Computed values

We ran DFT (LDA) on orthorhombic InGaPAs in Pmm2 (+1.5% equibiaxial strain in (001)) (remark: without LO-TO splitting) and found that its highest phonon wavenumber at q = 0 (without LO–TO splitting) is 321 1/cm.
We ran DFT-PBEsol on tetragonal intermetallic MnHg3 in P4/mmm and found that its DOS within ~0.4 eV of E_F is 0.485 states/eV per atom and its max. atomic spin moment m_s is 3.844 μ_B.